{"compound": "Fe14CoSi", "space_group": "Cmmm", "system": "neutral Si-on-Fe antisite (site 3 of 6), 32-atom cell, from the pure elements", "method": "vdW-DF2", "remark": "doubtful: it includes the strain energy of another functional's geometry", "ΔE_f [eV]": -0.41}
{"compound": "monoclinic As3GaIn5P3", "space_group": "Cm", "system": "neutral F_i, 36-atom cell, from the pure elements", "method": "DFT (r2SCAN)", "ΔE_f [eV]": -2.26}
{"compound": "Sc3GaAl2N6", "space_group": "Pm", "system": "neutral N vacancy (site 6 of 6), 24-atom cell, from the pure elements", "method": "OFR2", "ΔE_f [eV]": 3.80}
{"compound": "tetragonal Ca2InPd4Sb3", "space_group": "P-4m2", "system": "neutral v_Sb (4-fold site), 30-atom cell, from the pure elements", "method": "PET-OMAD-S (machine-learned potential)", "ΔE_f [eV]": 2.17}
{"compound": "orthorhombic Mg2Pb4S5Se", "space_group": "Pmm2", "system": "neutral Pb_Mg (next to 4 S and 2 Se), 24-atom cell, from the pure elements", "method": "LAK", "remark": "doubtful: it includes the strain energy of another functional's geometry", "ΔE_f [eV]": 2.02}
{"compound": "tetragonal CuNi2Zr", "space_group": "I4/mmm", "system": "neutral v_Zr, 32-atom cell, from the pure elements", "method": "DFT-PBEsol", "ΔE_f [eV]": 3.57}
{"compound": "trigonal AlGa7S3Se5", "space_group": "P3m1", "system": "neutral S_Se (site 5 of 5), 48-atom cell, from the pure elements", "method": "PBEsol+D3(BJ)", "remark": "doubtful: it includes the strain energy of another functional's geometry", "ΔE_f [eV]": -0.43}
{"compound": "SnGe11Si4", "space_group": "P1", "system": "neutral Ge vacancy (site 4 of 11), 32-atom cell, from the pure elements", "method": "WC", "remark": "doubtful: it includes the strain energy of another functional's geometry", "ΔE_f [eV]": 2.19}
{"compound": "ZrCu5Al7", "space_group": "C2", "system": "neutral Cu-on-Al antisite (next to 6 Al and 4 Cu), 26-atom cell, from the pure elements", "method": "vdW-DF-cx", "remark": "doubtful: it includes the strain energy of another functional's geometry", "ΔE_f [eV]": -0.59}
{"compound": "Ge2Si7C", "space_group": "R3m", "system": "neutral Si vacancy (site 5 of 7), 30-atom cell, from the pure elements", "method": "DFT-PBEsol", "ΔE_f [eV]": 1.26}
{"compound": "Mg3MnN3", "space_group": "P-3", "system": "neutral Mg interstitial, 42-atom cell, from the pure elements", "method": "DFT-PBEsol", "ΔE_f [eV]": 1.73}
{"compound": "monoclinic InN4ScY2", "space_group": "C2/m", "system": "neutral v_Sc (site 1 of 2), 32-atom cell, from the pure elements", "method": "DFT (r2SCAN)", "ΔE_f [eV]": 9.22}